First-principles data

[HSE06 hybrid DFT] alpha-quartz SiO2 [P3221, no. 154], B replacing Si neighboring Al replacing Si: ε(-/2-) − E_v = 3.63 eV, E_c − ε(-/2-) = 4.15 eV
[HSE06 hybrid DFT] NaCaSiO3(OH) [P21], Na vacancy (remark: further charges may be stable): ε(0/-) − E_v = 0.94 eV, E_c − ε(0/-) = 5.36 eV